formula	symmetry	system	method	E_f [eV]
Cu7Al	Fm-3m	neutral Cu vacancy, site 4a at 0 0 0, Cu-rich	r2SCAN	1.03
CrB4	Pnnm	neutral B vacancy, site 4g at 0.23 0.68 0, B-rich	r2SCAN	2.53